Simulation summary

Formula & Symmetry & Method & Polycrystalline P-wave velocity [km/s] & Shear sound speed (polycrystalline) [km/s] & θ_D from the mean sound velocity [K] \\
\hline
CaAu2In & No. 225 & PET-OMAD-S (machine-learned potential) & 2.999 & 1.338 & 164.2 \\
Hf3Ti3Mo2Ga4 & No. 12 & DFT (PBEsol) & 4.954 & 2.656 & 346.5 \\
Co4P4SeS3 & R3 & LDA+U & 7.935 & 4.912 & 689.1 \\
Ag2FePbS4 & No. 42 & r2SCAN meta-GGA & 3.494 & 1.382 & 162.2 \\